Calculated properties

r²SCAN+SOC predicts that Cu2Al3 in P-3m1 has a density of states within about 0.4 eV of the Fermi energy of 0.226 states/eV per atom.
DFT (PBEsol) gives monoclinic Ga₃BN₂As₂ in Cm, monoclinic a density of states within about 0.4 eV of the Fermi energy of 0.076 states/eV per atom.
rVV10 predicts that Bi substituting for Se (next to 3 Hf) in HfZrSe2Te2 in P-3m1 (1 in 16) has a density of states within about 0.4 eV of the Fermi energy of 0.272 states/eV per atom.
DFT (r2SCAN) predicts that iridium on the cobalt site (6-fold site) in cubic Hf₄Co₇Ge₆ in Im-3m, cubic (1/14 substitution) has a density of states within about 0.4 eV of the Fermi energy of 0.465 states/eV per atom.
GAM gives the neutral bismuth vacancy (site 3 of 3) in monoclinic Sc₃Bi₂Se in C2/m, monoclinic (supercell size: 36 atoms) a density of states within about 0.4 eV of the Fermi energy of 0.520 states/eV per atom.
optB86b-vdW gives trigonal Mo₂Ru₃Co₂ in P3m1, trigonal (remark: doubtful) a density of states within about 0.4 eV of the Fermi energy of 1.082 states/eV per atom, a spin polarisation of the electronic states near the Fermi level of -8.00 % and a largest on-site spin moment of 1.575 Bohr magnetons.
DFT (r2SCAN) gives silver on the scandium site in trigonal Sc₂C in P-3m1, trigonal (doped with 25% silver) a density of states within about 0.4 eV of the Fermi energy of 0.628 states/eV per atom.
HSE12 predicts that O substituting for N (site 2 of 5) in Hf3Ti4C2N5 in R3m (6.67% O) has a density of states within about 0.4 eV of the Fermi energy of 0.212 states/eV per atom.
DFT (r2SCAN) gives tetragonal Sc₂Rh₅B₂Si in P4/mbm, tetragonal a density of states within about 0.4 eV of the Fermi energy of 0.251 states/eV per atom.
r²SCAN+D3(BJ)+SOC predicts that Zr substituting for Ca in CaCuO2 in P4/mmm (1 in 8) has a density of states within about 0.4 eV of the Fermi energy of 0.160 states/eV per atom.
AM05 predicts that chromium on the iron site in tetragonal Fe₂PtPdSi₂ in P4mm, tetragonal (1/8 substitution) has a density of states within about 0.4 eV of the Fermi energy of 0.736 states/eV per atom, a spin polarisation of the electronic states near the Fermi level of -48.51 %, a total magnetic moment per cell of 15.44 Bohr magnetons and a largest on-site spin moment of 2.115 Bohr magnetons.
hybrid DFT (HSE06) predicts that phosphorus on the sulfur site in monoclinic TiSn₃S₄Te₄ in C2/m, monoclinic (1/12 substitution) has a density of states within about 0.4 eV of the Fermi energy of 0.204 states/eV per atom.
DFT (PBEsol) gives rhombohedral La₈Ge₃Se₅ in R-3m, rhombohedral a density of states within about 0.4 eV of the Fermi energy of 0.343 states/eV per atom.
revTPSS gives cubic antiperovskite Ni₃ZnN a density of states within about 0.4 eV of the Fermi energy of 0.716 states/eV per atom.
DFT (PBEsol) gives Co3Ni3In2 in Fmmm a density of states within about 0.4 eV of the Fermi energy of 1.269 states/eV per atom, a spin polarisation of the electronic states near the Fermi level of -67.77 % and a largest on-site spin moment of 1.481 Bohr magnetons.
DFT (r2SCAN) predicts that a neutral Co-on-Pu antisite in PuCo2Si2 in Fmmm (30-atom cell) has a density of states within about 0.4 eV of the Fermi energy of 0.727 states/eV per atom, a spin polarisation of the electronic states near the Fermi level of 11.19 %, a total magnetic moment per cell of 3.839 Bohr magnetons and a largest on-site spin moment of 4.889 Bohr magnetons.
OFR2 predicts that orthorhombic TaWSe₄ in Pmma, orthorhombic has a density of states within about 0.4 eV of the Fermi energy of 0.471 states/eV per atom.
r²SCAN+rVV10 gives platinum on the palladium site in B2 PdAl (1/16 substitution) a density of states within about 0.4 eV of the Fermi energy of 0.321 states/eV per atom.
PBEsol+SOC gives cubic Hf₃V in Fm-3m, cubic a density of states within about 0.4 eV of the Fermi energy of 1.577 states/eV per atom, a largest on-site spin moment of 1.607 Bohr magnetons and a maximum on-site orbital magnetic moment (absolute value) of 0.103 Bohr magnetons.
r²SCAN+SOC predicts that neutral lead on the mercury site in monoclinic PbSn₂HgTe₄ in P2/m, monoclinic (supercell size: 32 atoms) has a density of states within about 0.4 eV of the Fermi energy of 0.298 states/eV per atom.
DFT (PBEsol) predicts that platinum on the copper site (next to 10 Cu and 2 Ti) in tetragonal TiCu₈ in I4/mmm, tetragonal (1/24 substitution) has a density of states within about 0.4 eV of the Fermi energy of 0.614 states/eV per atom.
DFT (r2SCAN) gives φ-Mn₃Al₁₀ a density of states within about 0.4 eV of the Fermi energy of 0.391 states/eV per atom, a spin polarisation of the electronic states near the Fermi level of -15.63 % and a largest on-site spin moment of 2.089 Bohr magnetons.
WC predicts that O substituting for N in Hf2InN in R-3m (1 in 7) has a density of states within about 0.4 eV of the Fermi energy of 0.381 states/eV per atom.
rVV10 predicts that P substituting for S (site 3 of 4) in W2MoVS8 in Imm2 (1 in 16) has a density of states within about 0.4 eV of the Fermi energy of 0.448 states/eV per atom.